DFT results

## C4O2N10 (space group P212121)
HSE06 results
computed smallest valence-to-conduction band separation at the same k-point: 3.29 eV